Boltzmann equation in r2SCAN predicts that Sr3Ga2As4 (space group C2/c) has a Wigner coherence term as a fraction of the total lattice thermal conductivity at 300 K (r2SCAN, Boltzmann transport) of 12.12 %, a r2SCAN Boltzmann-transport lattice thermal conductivity anisotropy (highest/lowest direction) at 300 K of 1.40, a 300 K lattice thermal conductivity (LTC) in the lowest-κ direction from r2SCAN Boltzmann transport calculations of 1.21 W/mK, a r2SCAN average phonon linewidth-to-frequency ratio at 300 K of 1.9 % and a r2SCAN BTE lattice thermal conductivity at 300 K, averaged over x, y and z of 1.53 W/mK.
HSE06 predicts that SnSb2Te4 (space group R-3m) has a calculated energy gap of 0.29 eV.
Boltzmann equation in r2SCAN+rVV10, with Hg's mass set to 112.4 predicts that AgCuHgSiS₄ (space group I-4, No. 82) (temperature: 300, mass of: Hg, mass: 112.4) has a Tr(κ_ph)/3 at T = 300 K from the phonon Boltzmann equation at the r2SCAN level, with one atomic species assigned a different mass of 0.80 W/mK, a largest principal value of the r2SCAN BTE lattice thermal conductivity tensor at 300 K with the mass of one element artificially altered of 0.93 W/mK, a lattice thermal conductivity along the least conductive direction at 300 K (BTE, r2SCAN, one element's atomic mass modified) of 0.53 W/mK, a lattice thermal conductivity anisotropy κ_max/κ_min at 300 K with one element's mass changed (BTE, r2SCAN) of 1.75, a r2SCAN BTE isotope-pure κ_ph at T = 300 K, averaged over directions, with one element assigned a different mass of 0.80 W/mK and an average frequency-normalised phonon broadening at 300 K from Boltzmann transport in r2SCAN with a modified mass for one element of 5.08 %.
r2SCAN predicts that hexagonal Y2O2S (space group P-3m1) (temperature: 300) has a κ_L,c(300 K) from DFT (r2SCAN) + phonon BTE of 12.55 W/mK.